First-principles data

crystal & case & functional & remark & result \\
\hline
hydroxylated α-cristobalite SiO$_2$(101) (single silanols, 4.9 OH/nm²) & reaction O-W(NtBu)2(NMe2)* → O-WH(NtBu)2* + MeN=CH2 (β-hydride elimination; following O-H* + W(NtBu)2(NMe2)2 → O-W(NtBu)2(NMe2)* + HNMe2; the grafted W is bonded to one O of the surface), calculated in a cell of 1.63 square nanometers & HSE06-D3(BJ)//r2SCAN+rVV10 & not checked against measurements & energy of the separated products relative to the initial state 2.25 eV; energy change to the adsorbed products, before desorption 1.79 eV; desorption energy E$_{des}$ of the gaseous product 0.46 eV \\
reaction Ti(HN(CH3)2)(N(CH3)2)(NH2)(Cp)* → Ti(N(CH3)2)(NH2)(Cp)* + HN(CH3)2* on N/Ti-terminated TiN(100) & - & RPBE//rev-vdW-DF2 & this method puts whole depositions too far uphill & reaction energy with each species adsorbed separately -1.49 eV \\
SiH$_3$SiH$_2$* → SiH$_3$* + SiH$_2$* on Si-terminated Mo$_3$Si(110) with 14.8 preadsorbed Si atoms/nm² & 1.35 nm² of surface per periodic cell & RPBE//rev-vdW-DF2 & not checked against measurements; the surface itself rearranges; an adsorbed state may be short-lived; the layer has a lower arrangement that the search missed & reaction energy with each species adsorbed separately -0.48 eV \\
dissociation of adsorbed CHC(O)CHCC into adsorbed CHCCHCC and O on the Al/Ru-terminated RuAl(110) surface & - & r2SCAN+rVV10//rev-vdW-DF2 & not checked against measurements; the slab's lower magnetic state isn't used & reaction energy with each species adsorbed separately -1.04 eV \\
hydroxylated α-Al$_2$O$_3$(0001) surface (15.3 bridging OH nm⁻²) & reaction O-H* + O-AlMe(OiPr)* → (O)2Al(OiPr)* + CH4 (later ligand exchange; following O-H* + AlMe2(OiPr) → O-AlMe(OiPr)* + CH4; the grafted Al is bonded to one O and one OH of the surface), cell cross-section 1.37 nm² parallel to the surface & rev-vdW-DF2//r2SCAN+rVV10 & not checked against measurements & reaction energy to separated products at the most favorable site found -1.28 eV \\
splitting of adsorbed CN into C and N adatoms on Ni/Si-terminated NiSi(111) & - & optB88-vdW//rev-vdW-DF2 & not checked against measurements; the surface itself rearranges & reaction energy with each species adsorbed separately -0.02 eV \\
the reaction N2H4* → NH2NH* + H* on Mo(110) precovered with 1.1 C6H6 per nm² & 1.75 nm² cell & r2SCAN+rVV10//rev-vdW-DF2 & not checked against measurements & reaction energy with each species adsorbed separately -1.50 eV \\
Na$_2$Si$_2$O$_5$ (amorphous) & reaction Na-O + HF → Na-F + H-O of one molecule with one Na-O bond, attack at Na in 5-fold O coordination, breaking a typical 2.23 Å bond to O, which has 1 Si and 3 Na nearest neighbors and bond angles of 97°, 97° and 134° with that bond & PBE0-D3(BJ) on r2SCAN+rVV10 geometries & the same calculation in r2SCAN+rVV10 missed its lab check on reaction energies; a learned potential made the glass; other bonds change too; the search is unsure in glasses with a metal; the molecule falls apart with no barrier; the attacked bond doesn't fully break & reaction energy ΔE referenced to the isolated molecule and the bare glass, negative if favorable -0.89 eV \\